Computed values

Formula; Space group; Case; Method; Result; measured
c-HfO2; -; pressurized to 6 GPa; GW (G₀W₀@PBEsol); calculated direct gap Eg,dir 5.410 eV; HfO2 (phase not stated) at ambient pressure: smallest direct gap = 5.9 eV
MnNiP; P-62m; -1.6% biaxial strain in the (0001) plane; GGA-PBE; magnetic moment per atom 0.77 μB per atom; -